DFT results

At the r2SCAN meta-GGA level, Cu$_2$CoSnSe$_4$ in C2 (+3% equibiaxial strain in (001)) shows a maximum site-projected spin moment of 2.338 Bohr magnetons. At the DFT (PBEsol) level, cubic PbTiO$_3$ (at 12 GPa) shows a min. optical phonon freq. at Γ (imag. as negative) of -103.4 cm^-1. According to PET-OMAD-S (machine-learned potential), TaZrN$_2$ in P$\bar{6}$ has an elastic tensor component C$_{44}$ of 164.6 GPa, a VRH Poisson's ratio of 0.253, a speed of sound (longitudinal, polycrystalline) of 6.609 km s⁻¹, a shear sound speed (polycrystalline) of 3.801 km s⁻¹ and an elastic Debye temperature θ$_D$ of 551.2 K. At the MACE-MPA-0 (machine-learned potential) level, ZrTaNb$_4$N$_6$ in P3m1 shows a formation energy from the elements of -1.13 eV per atom.